Calculated properties

formula	symmetry	case	functional	net spin moment [μB/atom]
Co5 Mn6 Ni1	Immm	-	DFT-PBEsol	2.07
Cu2 Mg1 Mn1 S4(100) slab	I-42m	8.0 Å film	DFT-PBEsol	0.38
Co1 Fe1 Pt1(110) slab	I4mm	9.5 Å film	HSEsol	1.92
Ir1 Ni1 O4	P2/c	-	DFT-HSE06	0.17